Computed values

Task: estimate the DFT-r2SCAN result for Sb replacing Si (Sb_Si) in a sheet of SiTe2 (1 in 8).
Answer: work function 4.9 eV

Task: estimate the HSE12 result for an Al6FeGe2(10-10) slab (space group P-62m) (17.5 Å film) (remark: doubtful).
Answer: work function 4.0 eV